DFT results

Crystal, Symmetry, System, Functional, Remark, Result
rhombohedral C3A (Ca3Al2O6), "R-3m, no. 166", (10-11) face, DFT-r2SCAN, perhaps lowered by a distortion, γ_surf 1.49 J m-2
triclinic MnMo3Sb4O4F36, "P1, no. 1", -, r2SCAN+rVV10, -, bulk elastic modulus 17 GPa